Within r²SCAN on r²SCAN+rVV10 geometries, a surface O atom (bonded to 2 Hf, and to Si of the adsorbate; 0.1 Å above the adsorbate-free surface's top heavy atom) beside reacted SiMe3(NHSiMe3) (split into C3H10NSi (on Hf) and C3H9Si (on O)) on clean (001) face of HfO$_{2}$ in the monoclinic phase (areal coverage of 0.95 per square nanometer) (remark: the surface is metastable, as it has a lower form; other products may be lower) is found to have an O Bader charge (ground state) of -1.51 e and a Bader charge of O with the core hole (hole charge included) of -0.89 e.